{"compound": "PtIr2Ho3", "space_group": "P-3m1, no. 164", "method": "r²SCAN", "remark": "4f moments left out", "net magnetization [μB per atom]": 0.00}
{"compound": "Au3VTe4", "space_group": "P-43m", "method": "r2SCAN+rVV10", "net magnetization [μB per atom]": 0.00}